DFT-r2SCAN run on potarite (PdHg) [P4/mmm], sheared by +3% between the [100] and [001] axes (remark: without LO-TO splitting) finished: highest Γ-point phonon frequency = 159 cm-1
DFT-PBEsol run on PbAl2ZrO6 [Amm2] finished: compression modulus = 153 GPa
MS0 run on YSe [Pm-3m] finished: density of electronic states g(E) within roughly 0.2 eV on either side of the Fermi level = 0.937 states/eV per atom, average vF = 3.943 10⁵ m/s
MEAM (force field) run on MnCoNi6 [Pmm2], uniaxial [001] strain of +1.5%, laterally clamped finished: strain energy = 2.362 meV atom⁻¹, applied uniaxial stress (σ > 0 for tension) = 4.415 GPa
DFT (LDA) run on CuPtNiGa [P4/nmm] (remark: doubtful: it includes the strain energy of another functional's geometry) finished: E_form = -0.29 eV/atom
DFT-HSE06 run on Y2CoPt [P4/mmm] finished: compression modulus = 89 GPa
DFT (LDA) run on Au2ZnSiSe4 [Pmn21], -3% uniaxial strain along [001], other dimensions held finished: calculated E_gap = 0.83 eV
DFT-PBEsol run on La4FeAg2 [C2/m], at a pressure of 6 GPa finished: volume = 22.9 Å^3/atom
PBEsol+D3(BJ) run on Ga4P3Bi [I-42m] finished: E_form = -0.19 eV/atom
DFT-HSE06 run on Co4FePtNi12 [P-1], -1% axial strain in the [100] direction finished: magnetization M = 1.15 Bohr magnetons per atom
HSE12 run on TiNiAl4 [P2/c] finished: calculated E_gap = 0.00 eV
DFT-HSE06 run on Pb5HgS6 [C2/m], (001) plane strained biaxially by +1.6% finished: calculated direct band gap = 1.490 eV, strain energy = 2.837 meV atom⁻¹, average in-plane normal stress (+ tensile, − compressive) = 1.139 GPa
DFT-PBEsol run on TiCo2Al2 [R3m], -1% axial strain in the [0001] direction finished: a-axis length = 2.751 Å, unit cell dimension c = 29.68 Å, density = 5.628 g cm⁻³, average nearest-neighbor distance ⟨dNN⟩ = 2.452 Å, shortest Co–X distance (X in the first shell) = 2.446 Å, longest Co bond length in the first coordination shell = 2.751 Å
DFT-PBEsol run on TaCo4Cu [F-43m] finished: lowest q = 0 optical phonon frequency ν_opt (minus sign if imaginary) = 113.6 cm-1
DFT-PBEsol run on BaPbTa2O6 [P4/mmm] finished: volume = 13.4 Å^3/atom
HISS run on Nb5Si3 [I4/mcm] finished: calculated E_gap = 0.00 eV [measured: band gap 0 eV (metallic, no gap)]
DFT-PBEsol run on Mn2GeIn [P4/mmm] finished: E_form = 0.10 eV/atom
rev-vdW-DF2 run on VSn2Pt2S10 [P-3m1] finished: volume = 20.0 Å^3/atom
DFT-PBEsol run on Y2Au2ZnHg2 [P-1], P-1 atomic arrangement with 25% mixed pairs finished: density = 11.73 g cm⁻³, average nearest-neighbor distance ⟨dNN⟩ = 2.760 Å, a-axis length = 5.400 Å, unit cell dimension b = 7.536 Å, unit cell dimension c = 8.232 Å
DFT-HSE06 run on Ag2CuAl4 [R3m], (0001) plane strained biaxially by -2% finished: volume = 15.5 Å^3/atom
DFT (LDA) run on TaVMoGa4 [I-4m2] (remark: doubtful: it includes the strain energy of another functional's geometry) finished: E_form = -0.15 eV/atom
PBEsol+SOC run on Ag2CoSiTe4 [I-4] (remark: not the ground state) finished: magnetization M = 0.36 Bohr magnetons per atom
HSE06+D3 run on rhombohedral S [R-3], -2.25% biaxial strain in the (11-20) plane, other dimensions held finished: calculated direct band gap = 3.430 eV, median photon energy hν for optical transitions = 8.377 eV
RPA@r²SCAN run on Sr2ZnO3 [P-3m1] (remark: doubtful: it includes the strain energy of another functional's geometry) finished: E_form = -2.44 eV/atom